Simulation summary

According to r²SCAN, an In atom (with a share of the trapped electrons; neighbours O at 2.08, 2.15, 2.32, 2.33 and 2.47 Å; nearest metal In at 3.04 Å; 1.84 Å from the defect) at an O vacancy with one H 2.3 Å away (charge -1; as H on metal; the missing O was bonded to 2 In and 1 Zn; the metals nearest to the vacant site are In at 1.6 Å, In at 1.8 Å, Zn at 2.3 Å, Zn at 2.8 Å and Zn at 3.3 Å) in In-Ga-Zn oxide (amorphous, 2:1:2 metal atomic ratio) (remark: a learned potential made the glass; metals trap two of the electrons, and in HSE06 such forms are almost never as stable as charge +1) has a number of s electrons gained within the atom's sphere on introducing the defect of 0.08. According to rev-vdW-DF2//r2SCAN+rVV10, the reaction Co(C2H5)* + Cl* → CoCl(C2H5)(g) at the added Co atom (originally bonded to 4 Cl) on CoCl2(10-14) with one added CoCl2 unit (cell area 1.49 nm²) (remark: not checked against measurements; another spin state is close in energy; its electronic state is in doubt) has an E_des of the etch product of 2.17 eV. According to ωB97M-V//ωB97X-D3(BJ), gaseous GeCl3(NiPr2) (name: trichloro(diisopropylamino)germane) (remark: not checked against measurements; the ion is at best metastable) has an adiabatic ionisation potential (AIP) of 8.11 eV. According to DD-r2SCAN, phosphorus at the silicon position next to yttrium at the zirconium position in tetragonal zirconium orthosilicate (space group I41/amd) (lowest-energy configuration for each charge state) (remark: not checked against measurements) has an Ω_rel for q = +1 with E_F at the valence-band maximum of 7.7 Å3 and a relaxation volume in charge state +1 with the Fermi level at the conduction band minimum of 12.0 Å3. At the r2SCAN+rVV10//rev-vdW-DF2 level, SiHCl3* → SiHCl2* + Cl* on the Si-terminated tetragonal WSi2(112) surface with 4.8 CH3/nm² preadsorbed (A = 1.24 nm²) (remark: not checked against measurements; the surface itself rearranges; the layer rearranges into a higher form than its reference, and a lower one may exist) shows a reaction energy with each species adsorbed separately of 0.40 eV. According to r²SCAN, an O atom (bonded to 2 In and 1 Zn; 3.48 Å from the defect) at interstitial H (charge -1; as H on metal; nearest metals In at 1.8 Å, In at 2.3 Å, In at 2.5 Å, In at 3.1 Å and In at 3.1 Å) in amorphous In-Zn oxide (In:Zn = 5:1) (remark: such values missed their lab check; a learned potential made the glass; usually not the lowest form at this charge; includes a lasting rearrangement of the glass) has a ¹⁷O NMR quadrupolar coupling parameter C_Q of 4.41 MHz and an asymmetry η_Q of the quadrupole coupling tensor of 0.65. According to r2SCAN on HSE06 geometries, Al on Ge's site next to N on O's site in alpha-quartz GeO2 (space group P3121) (charge +1, spin 1/2, about C1 symmetry) has a net unpaired spin on all aluminum atoms combined of 0.00 electrons, a net unpaired spin on all germanium atoms combined of 0.01 electrons, a net unpaired spin on all nitrogen atoms combined of 0.66 electrons and a net unpaired spin on all oxygen atoms combined of 0.33 electrons. At the r2SCAN-D4/SMD//B3LYP-D4 level, the aqueous cleavage of the Si-Ge bond of Si(GeH3)2(OH)-GeH3 (a cluster model of SiGe) by F⁻ with NH4⁺ (3 further explicit waters, etchant at 1 mol/L, its parts already together, associative path) (remark: this method missed its lab check; the change with temperature is unreliable; ωB97M-V's barriers for Ge and SiGe are far above those from measured etch rates) shows a log10(k_Eyring/s⁻¹) per bond at 80 °C with 1 mol/L pre-associated etchant of 4.1. According to LAK ΔSCF on r2SCAN geometries, a metal with a share of the trapped electrons at interstitial H (charge -1; with two electrons trapped on metals) in a-InGaO (In:Ga = 3:1) (remark: not checked against measurements; a learned potential made the glass; without the cell's charged background, about 0.2 eV higher per unit of positive charge; most sites may ionize in a larger cell; some sites aren't minima in HSE06; most sites include a lasting rearrangement of the glass; most sites are probably less stable than at charge +1) has an In 3d core-level shift (CLS) averaged over 48 In sites and referenced to the mean In binding energy in the defect-free film of -0.45 eV, a minimum In 3d core-level shift (CLS) across 48 In sites, referenced to the mean In binding energy in the defect-free film of -1.01 eV, an In 3d core-level binding energy shift relative to the In average in the defect-free film (maximum over 48 sites where the atom is In) of 0.11 eV, an In 3d ⟨ΔE_b⟩ over the 11 sites with bonds to 3 O (zero at the mean In binding energy of the film without defects) of -0.34 eV, an In 3d ⟨ΔE_b⟩ over the 24 sites with bonds to 4 O (zero at the mean In binding energy of the film without defects) of -0.42 eV and an In 3d ⟨ΔE_b⟩ over the 13 sites with bonds to 5 O (zero at the mean In binding energy of the film without defects) of -0.57 eV. According to LDA on r2SCAN+rVV10 geometries, a shorted capacitor of wurtzite ZnO (0001) between N-ended HfN(111) electrodes (8 cation planes thick, rock-salt HfN strained to fit the film, abrupt single-domain model) (remark: the same calculation in HSE06 missed its lab check; an electrode reconstructed; sensitive to the k-mesh; carriers spilled into the film in r2SCAN+rVV10, so barriers and fields reflect a pinned band edge, not the interface) has an electron barrier height for polarization directed away from the interface of -1.29 eV, an electron injection barrier at the electrode to which the polarization points of -0.45 eV, a hole injection barrier at the electrode from which the polarization points away of 2.04 eV and a hole Schottky barrier height with polarization pointing toward the interface of 1.20 eV. According to LAK on r2SCAN geometries, an O atom (bonded to 1 In, 1 Ga and 2 Zn; 3.57 Å from the defect) at an O vacancy (charge 0; the missing O was bonded to 4 Zn; nearest metals Zn at 1.6 Å, Zn at 1.8 Å, Zn at 1.9 Å, Zn at 2.6 Å and Ga at 3.5 Å) in In-Ga-Zn oxide (amorphous, 1:3:6 metal atomic ratio) (remark: such values missed their lab check; a learned potential made the glass) has a ¹⁷O NMR quadrupolar coupling parameter C_Q of -3.47 MHz. At the RPBE ΔSCF on r2SCAN+rVV10 geometries level, a surface Ni atom (bonded to 4 Si, and to N and Ta of the adsorbate; 0.4 Å above the adsorbate-free surface's top heavy atom) beside reacted Ta(NMe2)5 (split into C8H24N4Ta (on Ni and Si) and C2H6N (on Ni and Si)) on NiSi(010) (clean surface, Pnma indexing, b = shortest axis) (adsorbed at an areal density of 0.44/nm²) (remark: its lab check passed, but had no case like this; the thin slab distorts; the surface is metastable, as it has a lower form; its calibration, in a metal, may not carry over; other products may be lower) shows a binding energy of the Ni 2p3/2 photoemission line (zero at the Fermi level, calibrated using one measured line) of 853.13 eV.